Within hybrid DFT (HSE06), a neutral O vacancy defect in TiAs2O7 (space group P21/c, no. 14) is found to have a change in total supercell magnetisation on introducing a vacancy of 0.00 μB. A neutral O vacancy defect in Ca3CoAs4O14 (space group C2, no. 5) was studied in r2SCAN+U, where its change in total supercell magnetisation on introducing a vacancy equals 0.00 μB. A neutral Pd vacancy defect in Pd-Pt-In compound PdPtIn2 (space group Fm-3m, no. 225) was studied in DFT (r2SCAN), where its change in total supercell magnetisation on introducing a vacancy equals 0.00 μB. Within DFT (r2SCAN), a neutral Sn vacancy defect in Zr-Pd-Sn compound Zr26Pd27Sn27 (space group F-43m, no. 216) is found to have a change in total supercell magnetisation on introducing a vacancy of 0.00 μB. Within DFT (r2SCAN), a neutral La vacancy defect in lanthanum gold germanide (LaAu2Ge2) (space group I4/mmm, no. 139) is found to have a change in total supercell magnetisation on introducing a vacancy of 0.00 μB. A neutral Ge vacancy defect in Ti4Ge2N3 (space group P63/mmc, no. 194) was studied in DFT (r2SCAN), where its change in total supercell magnetisation on introducing a vacancy equals 0.00 μB. A neutral O vacancy in SnAs2O7 (space group P21) was studied in DFT (r2SCAN), where its change in total supercell magnetisation on introducing a vacancy equals 0.00 μB. Within DFT (r2SCAN), a neutral Ga vacancy in PtGaSe (space group P21/c) is found to have a change in total supercell magnetisation on introducing a vacancy of 1.55 μB. A neutral O vacancy defect in aluminum molybdenum oxide (Al2Mo3O12) (space group Pbcn, no. 60) was studied in hybrid DFT (HSE06), where its change in total supercell magnetisation on introducing a vacancy equals 0.00 μB. A neutral Dy vacancy in DyRuSi2 (space group Pbcm) was studied in DFT (r2SCAN) (remark: 4f moments left out), where its change in total supercell magnetisation on introducing a vacancy equals 0.00 μB. A neutral O vacancy in La3InO6 (space group R-3) was studied in DFT (r2SCAN), where its change in total supercell magnetisation on introducing a vacancy equals 0.00 μB. A neutral N vacancy defect in Al5C3N (space group P63mc, no. 186) was studied in DFT (r2SCAN), where its change in total supercell magnetisation on introducing a vacancy equals 1 μB.